DFT results

An ordered monolayer of the carboxylic acid C7H6O2 (R-COOH → RCOO* + H*, R = phenyl, H* on a surface anion) on pristine RuO2(110) (3.4 molecules/nm², 2 per cell) was studied in rev-vdW-DF2 (remark: this kind of calculation missed its lab check; r2SCAN+rVV10's magnetism here may be an artefact; such changes were mostly too negative; without spin, though the layer may be magnetic), where its change in work function on coating equals -1.10 eV.
Within r²SCAN, a Ga vacancy near the SiO2/GaN(1-100) interface (1.5 Å from interface 2 on the GaN side, site with 4 N neighbors) (remark: one site in one model; a metastable level in HSE06; the defect moves or rebonds away from this site; the same calculation in HSE06 missed its lab check) is found to have a transition level above valence band of GaN (+3/+2) of 0.19 eV, a transition level above valence band of GaN (+3/0) of 0.12 eV and a transition level above valence band of GaN (+2/+1) of 0.07 eV.